formula; space group; observed; theory; formation energy [eV/atom]
Bi8S3; R-3m; -; r2SCAN+rVV10; -0.17
Li2Ni3Zn4; P-3m1; -; r2SCAN; -0.21
InSb(P2O7)2; Pna21; -; r2SCAN; -2.17
SiO2; I-42d; SiO2 (α-quartz): formation enthalpy = -910.7 kJ/mol (298 K, assessed for consistency with phase equilibria); r2SCAN; -3.02
LiNiNbO4; P4122; -; r2SCAN+U; -2.37
Sc5BSe4; I4/m; -; r2SCAN+rVV10; -1.65
InSiS3; R-3; -; HSE06+D3; -0.71
Sc2SnP; R-3m; -; r2SCAN; -1.16
La3GaO; Pm-3m; -; r2SCAN; -1.53
VO; Pmmn; VO (face-centred cubic, Fm-3m): formation enthalpy = -431.8 kJ/mol, or -2.238 eV/atom (298 K); r2SCAN; -2.23
Gd2Ni2Pb; Cmmm; -; r2SCAN; -0.47
La3Rh4Ge4; Immm; -; PBEsol; -0.93
NaMnCl4; P2/c; -; r2SCAN+rVV10; -1.64
Y2GeAs; R-3m; -; r2SCAN+rVV10; -1.30
CuAlGeS4; I-4; -; HSE06; -0.72
HfZr2N4; Pnma; -; r2SCAN; -1.81